Compound; System; Functional; Remark; Δz above the uppermost heavy atom of the adsorbate-free surface [Å]
bare Ru(0001) surface; "F atom (in F5W; bonded to W, and to Ru of the surface; F-W 1.97 Å, F-surface Ru 2.21 Å; one of 2 alike) of the adsorbed product of the step WF6 → WF5* + F*, coverage = 0.99/nm2"; r²SCAN+rVV10; the product may have lower forms; 2.2